N in an interstitial position at the (011) twin GB of C54 TiSi2, one solute atom per 1.13 nm², with a the shortest axis and c the longest by r²SCAN (remark: not checked against measurements) -> segregation energy from an interstitial site in bulk TiSi2 (negative if bound) (most stable site) -0.31 eV